Within RPBE, ZrB2 (zirconium boride) (space group P6/mmm, No. 191) (AlB2-type crystal, [2-1-10] tensile test, cell otherwise free to relax) (remark: past the first instability in r2SCAN) is found to have a true tensile stress σ at ε = 27.5% of 55.9 GPa, a true tensile stress σ at ε = 30% of 55.4 GPa and a true tensile stress σ at ε = 32.5% of 54.1 GPa.